La_Hf in ordered Hf0.5Zr0.5O2 (space group P-1, no. 2) (ordered alloy) was studied in HSE06, where its displacement of La from the lattice site in charge state +1 equals 0.28 Å.